[r2SCAN, of the electrons alone] Tl3BiBr6 in P42/m: linear birefringence = 0.065, index of refraction (n) = 2.271
[r2SCAN, of the electrons alone, at long wavelengths] Lu2ZnSe4 in Fd-3m: linear birefringence = 0.000, index of refraction (n) = 2.631